Simulation summary

Cr3 P1 Si1 (space group Cmcm) / PBEsol+DMFT / maximum long-time d-shell magnetic moment in the paramagnetic phase: 0.524 μB / highest instantaneous on-site magnetic moment of the d electrons: 2.029 μB / quasiparticle mass renormalization: 1.417
Mo1 Zn6 (space group Fm-3m) / PBEsol+DMFT / maximum long-time d-shell magnetic moment in the paramagnetic phase: 0.375 μB / highest instantaneous on-site magnetic moment of the d electrons: 1.708 μB / quasiparticle mass renormalization: 1.247
In3Ag2Co2Sb3 (space group P3m1), -3.6% uniaxial strain along [1-100] / PBEsol+DMFT / maximum long-time d-shell magnetic moment in the paramagnetic phase: 0.181 μB / highest instantaneous on-site magnetic moment of the d electrons: 1.366 μB / quasiparticle mass renormalization: 1.231
Hf1 O2 Ti1 Zr2 (space group P1), at 6 GPa / PBEsol+DMFT / maximum long-time d-shell magnetic moment in the paramagnetic phase: 0.085 μB / highest instantaneous on-site magnetic moment of the d electrons: 1.509 μB / quasiparticle mass renormalization: 1.069
Fe1 Li1 Nb1 Sn1 (space group F-43m), -0.5% biaxial strain in the (001) plane / PBEsol+DMFT / maximum long-time d-shell magnetic moment in the paramagnetic phase: 0.076 μB / highest instantaneous on-site magnetic moment of the d electrons: 1.738 μB
Ni3 Sb1 (space group P63/mmc), at 20 GPa / PBEsol+DMFT / maximum long-time d-shell magnetic moment in the paramagnetic phase: 0.062 μB / highest instantaneous on-site magnetic moment of the d electrons: 0.956 μB / quasiparticle mass renormalization: 1.379
Al2 Co2 Ni1 Ru1 (space group P3m1), at 5 GPa / PBEsol+DMFT / maximum long-time d-shell magnetic moment in the paramagnetic phase: 0.341 μB / highest instantaneous on-site magnetic moment of the d electrons: 1.431 μB / quasiparticle mass renormalization: 1.607
As2 Ni2 Zr1 (space group I4/mmm) / PBEsol+DMFT / maximum long-time d-shell magnetic moment in the paramagnetic phase: 0.048 μB / highest instantaneous on-site magnetic moment of the d electrons: 0.964 μB / quasiparticle mass renormalization: 1.152
Cr1 P1 Ti1 (space group P-62m), +2.4% biaxial strain in the (0001) plane / PBEsol+DMFT / maximum long-time d-shell magnetic moment in the paramagnetic phase: 0.266 μB / highest instantaneous on-site magnetic moment of the d electrons: 1.937 μB / quasiparticle mass renormalization: 1.289
Ag3 Co1 Sc4 (space group P4/mmm), +1.2% uniaxial strain along [001] / PBEsol+DMFT / maximum long-time d-shell magnetic moment in the paramagnetic phase: 0.339 μB / highest instantaneous on-site magnetic moment of the d electrons: 1.461 μB / quasiparticle mass renormalization: 1.163
Fe5CoPd2Ni2 (space group P4/mmm) / PBEsol+DMFT / maximum long-time d-shell magnetic moment in the paramagnetic phase: 2.596 μB / highest instantaneous on-site magnetic moment of the d electrons: 2.793 μB
Al3 Ru1 (space group P63/mmc) / PBEsol+DMFT / maximum long-time d-shell magnetic moment in the paramagnetic phase: 0.026 μB / highest instantaneous on-site magnetic moment of the d electrons: 1.356 μB / quasiparticle mass renormalization: 1.053
Pt1 S4 Se2 Ti2 (space group Cm) / PBEsol+DMFT / maximum long-time d-shell magnetic moment in the paramagnetic phase: 0.035 μB / highest instantaneous on-site magnetic moment of the d electrons: 1.465 μB
Co2 Mg1 Ta1 (space group Fm-3m) / PBEsol+DMFT / maximum long-time d-shell magnetic moment in the paramagnetic phase: 0.361 μB / highest instantaneous on-site magnetic moment of the d electrons: 1.427 μB / quasiparticle mass renormalization: 1.643
Al4 Mn2 Ni1 Pd1 (space group Pmmm), +1.5% biaxial strain in the (001) plane / PBEsol+DMFT / maximum long-time d-shell magnetic moment in the paramagnetic phase: 2.276 μB / highest instantaneous on-site magnetic moment of the d electrons: 2.773 μB
Mo1 P2 V1 (space group P-3m1) / PBEsol+DMFT / maximum long-time d-shell magnetic moment in the paramagnetic phase: 0.345 μB / highest instantaneous on-site magnetic moment of the d electrons: 1.895 μB / quasiparticle mass renormalization: 1.215
Fe3 Ga1 Sn2 (space group P6/mmm) / PBEsol+DMFT (remark: not the ground state) / maximum long-time d-shell magnetic moment in the paramagnetic phase: 1.481 μB / highest instantaneous on-site magnetic moment of the d electrons: 2.143 μB / quasiparticle mass renormalization: 3.808
Ni1 Pt1 Rh6 (space group Cmmm) / PBEsol+DMFT / maximum long-time d-shell magnetic moment in the paramagnetic phase: 0.329 μB / highest instantaneous on-site magnetic moment of the d electrons: 1.316 μB / quasiparticle mass renormalization: 1.388
Ag1 Co7 Ta4 (space group R-3m) / PBEsol+DMFT / maximum long-time d-shell magnetic moment in the paramagnetic phase: 0.321 μB / highest instantaneous on-site magnetic moment of the d electrons: 1.509 μB / quasiparticle mass renormalization: 1.412
Cs2RuI6 (space group Fm-3m), on the lattice of Rb2RuI6 / PBEsol+DMFT / maximum long-time d-shell magnetic moment in the paramagnetic phase: 1.823 μB / highest instantaneous on-site magnetic moment of the d electrons: 2.188 μB
Hf1 S8 Ti1 V1 Zr1 (space group P2/m) / PBEsol+DMFT / maximum long-time d-shell magnetic moment in the paramagnetic phase: 0.970 μB / highest instantaneous on-site magnetic moment of the d electrons: 1.906 μB / quasiparticle mass renormalization: 1.813
Ba2NiAs2 (space group I4/mmm) / PBEsol+DMFT / maximum long-time d-shell magnetic moment in the paramagnetic phase: 1.023 μB / highest instantaneous on-site magnetic moment of the d electrons: 1.126 μB
Lu1 Ni1 Pt2 (space group P4/mmm) / PBEsol+DMFT / maximum long-time d-shell magnetic moment in the paramagnetic phase: 0.330 μB / highest instantaneous on-site magnetic moment of the d electrons: 1.021 μB / quasiparticle mass renormalization: 1.790
3R-NbS2 (space group R3m) / PBEsol+DMFT / maximum long-time d-shell magnetic moment in the paramagnetic phase: 0.254 μB / highest instantaneous on-site magnetic moment of the d electrons: 1.690 μB / quasiparticle mass renormalization: 1.179
Mo1 Nb1 S8 W2 (space group Pmm2), +2.4% shear strain between [001] and [100] / PBEsol+DMFT / maximum long-time d-shell magnetic moment in the paramagnetic phase: 0.143 μB / highest instantaneous on-site magnetic moment of the d electrons: 1.739 μB / quasiparticle mass renormalization: 1.087
Cu6 Mo1 O8 (space group Pm-3) / PBEsol+DMFT / maximum long-time d-shell magnetic moment in the paramagnetic phase: 1.843 μB / highest instantaneous on-site magnetic moment of the d electrons: 2.200 μB
Ag3 Co2 Cu3 (space group Amm2), +1.5% shear strain between [010] and [001] / PBEsol+DMFT / maximum long-time d-shell magnetic moment in the paramagnetic phase: 1.311 μB / highest instantaneous on-site magnetic moment of the d electrons: 1.715 μB / quasiparticle mass renormalization: 3.679
Fe3 Hf4 Rh1 (space group Pmmm) / PBEsol+DMFT / maximum long-time d-shell magnetic moment in the paramagnetic phase: 0.346 μB / highest instantaneous on-site magnetic moment of the d electrons: 1.682 μB / quasiparticle mass renormalization: 1.420
Al6 Nb1 Ti1 (space group Cmme), at 8 GPa / PBEsol+DMFT / maximum long-time d-shell magnetic moment in the paramagnetic phase: 0.138 μB / highest instantaneous on-site magnetic moment of the d electrons: 1.710 μB / quasiparticle mass renormalization: 1.117
Co3 Ni1 Pt1 (space group R3m), +1.5% uniaxial strain along [010] / PBEsol+DMFT / maximum long-time d-shell magnetic moment in the paramagnetic phase: 1.073 μB / highest instantaneous on-site magnetic moment of the d electrons: 1.719 μB / quasiparticle mass renormalization: 2.562
Ag2 Nb1 (space group P6/mmm), +2.25% shear strain between [0001] and [1-100] / PBEsol+DMFT / maximum long-time d-shell magnetic moment in the paramagnetic phase: 0.152 μB / highest instantaneous on-site magnetic moment of the d electrons: 1.803 μB / quasiparticle mass renormalization: 1.153
C2 Cr1 Mo3 N2 (space group P3m1) / PBEsol+DMFT / maximum long-time d-shell magnetic moment in the paramagnetic phase: 0.149 μB / highest instantaneous on-site magnetic moment of the d electrons: 1.901 μB / quasiparticle mass renormalization: 1.149